| crystal | symmetry | functional | remark | highest Γ-point phonon frequency [cm⁻¹] |
|---|---|---|---|---|
| triclinic ordered Mg0.5Cd0.5Mn2SSe2 | P1 | MACE-MPA-0 (machine-learned potential) | not the ground state; without LO-TO splitting | 295 |
| CuTi2Te4 | C2/m | PET-OMat-S (machine-learned potential) | without LO-TO splitting | 250 |
| C24H18N6 | P-1 | PET-OMAD-S+D3(BJ) (machine-learned potential) | without LO-TO splitting | 3109 |
| MoFe2Ni5 | I4/mmm | PET-OMat-S (machine-learned potential) | without LO-TO splitting | 285 |
| orthorhombic C2Cl6Br5SeTa | Cmc21 | PET-MAD-S 1.6+D3(BJ) (machine-learned potential) | without LO-TO splitting | 764 |
| tetragonal GeSb2Se4 | I-4m2 | PET-OMat-S (machine-learned potential) | without LO-TO splitting | 138 |
| V8Re | I4/mmm | r2SCAN meta-GGA | without LO-TO splitting | 300 |
| orthorhombic Au2HgSiSe4 | Pmn21 | PET-OMAD-S (machine-learned potential) | without LO-TO splitting | 407 |
| TiPt7 | P-6m2 | DFT (PBEsol) | without LO-TO splitting | 190 |
| rhombohedral CoNi2Si4 | R-3m | MACE-MPA-0 (machine-learned potential) | without LO-TO splitting | 346 |
| cubic Rh7Al | Fm-3m | GFN1-xTB (tight binding) | without LO-TO splitting | 277 |
| monoclinic Sr2ZrSnO6 | C2/m | SevenNet-0 (machine-learned potential) | without LO-TO splitting | 734 |
| triclinic C16Cl8N2 | P-1 | rVV10 | without LO-TO splitting | 2187 |
| tetragonal Nb2Rh2InSb | I-42d | PET-OMAD-S (machine-learned potential) | without LO-TO splitting | 239 |
| monoclinic Sc6TeO4 | C2/m | MACE-MPA-0 (machine-learned potential) | without LO-TO splitting | 359 |
| monoclinic Cd2Pt6Si | C2/m | PET-OMat-S (machine-learned potential) | without LO-TO splitting | 451 |